According to r2SCAN, Cs₂GeF₂Cl₄ in I4/mmm, no. 139 ((001)-plane biaxial strain: +3%, cell clamped out of plane) (remark: without LO-TO splitting) has a maximum zone-center phonon frequency (no LO-TO splitting) of 605 cm-1.
At the rev-vdW-DF2 level, lanthanum palladium telluride (LaPdTe) in P-6m2, no. 187 shows a C13 of 49.33 GPa, a C33 of 98.07 GPa, a C44 of 41.41 GPa, a ν (Hill average) of 0.306, a polycrystalline longitudinal sound velocity of 4.003 km/s and a S-wave velocity of the polycrystalline material of 2.116 km/s.
According to r²SCAN-L, lanthanum yttrium nickel germanide (LaYNi₈Ge₂) in Immm, no. 71 (remark: doubtful: it includes the strain energy of another functional's geometry) has an alloy formation enthalpy from the Cmmm parent compounds LaNi₄Ge and YNi₄Ge of 1.655 meV/atom.
At the r²SCAN+SOC level, InHfIr₂ intermetallic in I4/mmm, no. 139 shows a mean density of states in a window of roughly ±0.4 eV centred on E_F of 0.237 states/eV per atom.
At the HSE06 level, Ba₂Au₂CoO₂Se₂ in I4/mmm, no. 139 (remark: doubtful: it relaxed to a cell whose proportions differ from the given one's by over 8%) shows a net magnetic moment μ of 0.33 Bohr magnetons per atom.
According to r2SCAN, indium gallium aluminum phosphide (InGaAlP₃) in P3m1, no. 156 (ε_biax = +1% in the (0001) plane) has a lowest zone-center optical phonon frequency (negative if imaginary) of 59.19 cm-1, an average κ_L at 300 K of 35.34 W/m-K, a κ_L (⊥ c, 300 K) of 40.67 W/m-K, a lattice thermal conductivity parallel to c (300 K) of 24.67 W/m-K and an average lattice thermal conductivity of the isotopically pure crystal at 300 K of 35.91 W/m-K.
According to r2SCAN, La2Au4Zn2GaSn in C222 has an E_f of -0.66 eV/atom.
At the r²SCANh level, Mg3SSeTe in Cm shows a calculated band gap of 3.09 eV.
According to r2SCAN, lead cadmium tin antimonide (PbCdSn₂Sb₄) in I-4, no. 82 (ε_biax = -0.8% in the (001) plane) has a mean atomic volume of 37.9 Å³/atom.
At the LDA level, Y4AuZn in P4/mmm shows a mean density of states in a window of roughly ±0.2 eV centred on E_F of 1.496 states/eV per atom.
According to SCAN0, K3NaMoWO8 in P3m1 (-0.5% uniaxial strain along [11-20]) has a calculated band gap of 7.35 eV.
According to PBEsol, SnSSe in I41md (+0.5% uniaxial strain along [110]) has a lowest zone-center optical phonon frequency (negative if imaginary) of 49.03 cm-1, an average κ_L at 300 K of 4.097 W/m-K, a κ_L (⊥ c, 300 K) of 4.167 W/m-K, a lattice thermal conductivity parallel to c (300 K) of 3.956 W/m-K and an average lattice thermal conductivity of the isotopically pure crystal at 300 K of 4.146 W/m-K.
At the LDA level, antifluorite Mg2Ge in Fm-3m (remark: without LO-TO splitting) shows a maximum zone-center phonon frequency (no LO-TO splitting) of 259 cm-1.
According to sX-LDA, Ge2Si in I41/amd has a calculated band gap of 0.68 eV.
According to MACE-MPA-0 (machine-learned potential), calcium gallium antimonide (Ca₃Ga₂Sb₄) in C2/c, no. 15 has a mean atomic volume of 30.0 Å³/atom.
According to BEEF-vdW, TiMg₂ intermetallic in P6/mmm, no. 191 has a Debye temperature from elastic constants of 411.0 K.
According to MACE-MPA-0 (machine-learned potential), V₂AlZn₅ intermetallic in C222, no. 21 has a G_Hill of 35.31 GPa, a Young's modulus E in the Hill approximation of 95.27 GPa, a maximum phonon frequency at Γ (simulation cell) of 253.5 cm-1, a ν (Hill average) of 0.349, a polycrystalline longitudinal sound velocity of 4.830 km/s and a S-wave velocity of the polycrystalline material of 2.326 km/s.
At the r2SCAN level, cesium tin phosphide (CsSnP) in R3m, no. 160 shows a ρ of 4.634 g/cm3, a mean nearest-neighbor separation of 2.934 angstrom, a length of lattice vector a of 4.092 angstrom, a cell parameter along the c axis of 20.95 angstrom and a ⟨d_NN⟩ (Cs site, 3-fold coordination) of 3.472 angstrom.
According to PET-OMat-S (machine-learned potential), La2Pt2SbP in P3m1 has a mean atomic volume of 23.6 Å³/atom.
At the PBEsol level, SiGeN2O in P1 (-0.75% biaxial strain in the (001) plane) shows a mean atomic volume of 12.2 Å³/atom.
According to PBEsol, Ca₂PI in R3m, no. 160 has a Debye temperature from elastic constants of 226.5 K.
According to M06-SX, NiAs-type SnCu in P63/mmc has a mean density of states in a window of roughly ±0.2 eV centred on E_F of 0.236 states/eV per atom and a mean magnitude of the group velocity on the Fermi surface of 15.57 10⁵ m/s.
According to HISS, HfZrZnAg intermetallic in P4mm, no. 99 (keeping the HfZrAuAg lattice) has a calculated band gap of 0.00 eV.
At the AM05 level, cadmium titanium carbide (CdTi₂C) in Cm, no. 8 shows a mean density of states in a window of roughly ±0.4 eV centred on E_F of 0.684 states/eV per atom.
At the r2SCAN level, Cu₇Co intermetallic in Fm-3m, no. 225 (remark: not the ground state) shows an E_f of 0.06 eV/atom.
At the MS1 level, TiAs2O6F2 in P-3 (remark: doubtful) shows a m_e* of 1.90 m_e.
According to MACE-MPA-0 (machine-learned potential), ScAgPdIn in I-4m2 (on the lattice of ScIrPdIn) has a lowest zone-center optical phonon frequency (negative if imaginary) of 107.3 cm-1.
According to PBEsol, delta-NbNi₃ (ε_biax = +0.8% in the (010) plane) has a lowest zone-center optical phonon frequency (negative if imaginary) of 139.5 cm-1.
According to PET-OMat-S (machine-learned potential), InGaAsBi in P-4m2 has a lowest zone-center optical phonon frequency (negative if imaginary) of 29.96 cm-1.
According to r2SCAN, yttrium scandium niobium oxide (YScNb₂O₈) in I-4, no. 82 has a ρ of 5.324 g/cm3, a mean nearest-neighbor separation of 1.941 angstrom, a length of lattice vector a of 5.101 angstrom, a cell parameter along the c axis of 10.73 angstrom, an average distance between Y and its 8 nearest neighbours of 2.328 angstrom and an average distance between Sc and its 8 nearest neighbours of 2.254 angstrom.
According to MACE-MPA-0 (machine-learned potential), In₄GaP₃Sb₂ in R3m, no. 160 (at a pressure of 2 GPa) has a mean atomic volume of 28.2 Å³/atom.
At the r2SCAN level, Hf₃C₂N in P-3m1, no. 164 shows a bulk resistivity × MFP, c direction of 26.50 10⁻¹⁶ Ω m².